HMnOCl [Cmc21], neutral O vacancy, 32-atom cell by PBEsol+DMFT => largest persistent d-electron local moment in the paramagnet 4.874 Bohr magnetons, largest instantaneous d-shell moment m_inst 4.886 Bohr magnetons
Zn2Fe(110) surface [I4/mmm], film thickness 3.6 Å by PBEsol+DMFT => largest persistent d-electron local moment in the paramagnet 2.216 Bohr magnetons, largest instantaneous d-shell moment m_inst 2.509 Bohr magnetons